- amorphous SiO2 with 4.1 OH per nm², surface O atom (bonded to Si, and to Si of the adsorbate; 0.4 Å below the adsorbate-free surface's top heavy atom) beside the adsorbed product of the step O-H* + SiPh(OMe)3 → O-Si(OMe)3* + C6H6, coverage 0.69 per nm²: PBEsol ΔSCF on r2SCAN+rVV10 geometries (remark: its lab check passed, but had no case like this; one small patch, and a learned potential made the glass; the surface is metastable, as it has a lower form; the product may have lower forms) O 1s XPS peak position on a binding-energy scale zeroed at the adsorbate-free surface's vacuum level and calibrated with one measured line 538.16 eV, binding energy offset of the oxygen 1s photoemission peak from the substrate's own peak 0.00 eV
- (1̄11)-oriented monoclinic HfO₂ after surface hydroxylation (2.3 × 10¹⁴ terminal and 2.3 × 10¹⁴ bridging OH groups/cm²), O atom (in C9H24HfN3O3; bonded to 2 O, and to Hf of the surface) of the adsorbed product of the step O-Hf(NEtMe)3* + O3 → O-Hf(NEtMe)2(NMeCHMe-OOOH)* (earlier: Hf(NEtMe)4 binds at O-H and loses NEtMe as HNEtMe), surface coverage 0.76 nm⁻²: r2SCAN ΔSCF on r2SCAN+rVV10 geometries (remark: its lab check passed, but had no case like this; the product may have lower forms; less sure, as electrons probably drifted into a level that the hole pulls down) O 1s XPS peak position on a binding-energy scale zeroed at the adsorbate-free surface's vacuum level and calibrated with one measured line 540.41 eV, binding energy offset of the oxygen 1s photoemission peak from the substrate's own peak 5.20 eV, final-state relaxation term in BE(O 1s) − BE(substrate O 1s) 0.20 eV
- bare α-Al₂O₃ (0001) substrate, surface O atom (bonded to 4 Al; 0.1 Å below the adsorbate-free surface's top heavy atom) beside the adsorbed product of the step MoCl5 → MoCl4* + Cl*, surface coverage 0.73 nm⁻²: r2SCAN ΔSCF on r2SCAN+rVV10 geometries (remark: its lab check passed, but had no case like this; the product may have lower forms) O 1s XPS peak position on a binding-energy scale zeroed at the adsorbate-free surface's vacuum level and calibrated with one measured line 536.52 eV, binding energy offset of the oxygen 1s photoemission peak from the substrate's own peak 1.18 eV, O 1s BE shift from the substrate line (initial-state part only) 0.86 eV, final-state relaxation term in BE(O 1s) − BE(substrate O 1s) 0.32 eV
- a-InGaZnO₄ functionalized with OH at 6.9 groups/nm², surface O atom (bonded to Ga and In, and to Zn of the adsorbate; 0.3 Å below the adsorbate-free surface's top heavy atom) beside the adsorbed product of the step O-H* + O-ZnEt* → (O)2Zn* + C2H6 (earlier: ZnEt2 binds at O-H and loses Et as C2H6), surface coverage 0.86 nm⁻²: PBEsol ΔSCF on r2SCAN+rVV10 geometries (remark: its lab check passed, but had no case like this; one small patch, and a learned potential made the glass; the surface is metastable, as it has a lower form; the product may have lower forms) O 1s XPS peak position on a binding-energy scale zeroed at the adsorbate-free surface's vacuum level and calibrated with one measured line 535.51 eV, binding energy offset of the oxygen 1s photoemission peak from the substrate's own peak 0.86 eV